At the HSE level, F on O's site in a stack of monoclinic ZrO2(010) between TiN(001) electrodes (2.0 Å from the electrode's outer plane at interface 1, at a site bonded to 1 Ti + 2 Zr, 9.2×10¹³ per cm²) (remark: one site in one model) shows a Bader electrons gained by the electrode from the defect of 0.34 and a charge state of the F atom by Bader charge partitioning of -0.82 e.